cubic iridium (Ir) in No. 225, Os_Ir at the ISF on the (111) plane
functional: DFT-r2SCAN
remark: this method missed its lab check
change in fault energy per 1% of sites, estimated for a dilute random solid solution: -7.4 mJ/m²

cubic copper (Cu) in No. 225, Rh substituting for Cu at the (111) coherent twin boundary
functional: DFT-r2SCAN
remark: this method missed its lab check
change in fault energy per 1% of sites, estimated for a dilute random solid solution: 0.7 mJ/m²

Ru in Fm-3m, Nb on Ru's site at the coherent twin boundary on (111)
functional: DFT-r2SCAN
remark: this method missed its lab check
change in fault energy per 1% of sites, estimated for a dilute random solid solution: -7.0 mJ/m²

cubic aluminum (Al) in No. 225, Mg_Al at the ISF on the (111) plane
functional: r2SCAN (VASP)
remark: this method missed its lab check
change in fault energy per 1% of sites, estimated for a dilute random solid solution: -1.7 mJ/m²

Au in Fm-3m, Zn on Au's site at the intrinsic stacking fault on (111)
functional: r2SCAN (VASP)
remark: this method missed its lab check
change in fault energy per 1% of sites, estimated for a dilute random solid solution: -1.8 mJ/m²

hexagonal hafnium (Hf) in No. 194, Y substituting for Hf at the I2 intrinsic stacking fault on (0001)
functional: DFT-r2SCAN
remark: this method missed its lab check
change in fault energy per 1% of sites, estimated for a dilute random solid solution: 4.9 mJ/m²

Rh in Fm-3m, Mn on Rh's site at the coherent twin boundary on (111)
functional: DFT-r2SCAN
remark: this method missed its lab check
change in fault energy per 1% of sites, estimated for a dilute random solid solution: -4.2 mJ/m²

hexagonal zirconium (Zr) in No. 194, Au substituting for Zr at the I2 intrinsic stacking fault on (0001)
functional: DFT-r2SCAN
remark: this method missed its lab check
change in fault energy per 1% of sites, estimated for a dilute random solid solution: -12.6 mJ/m²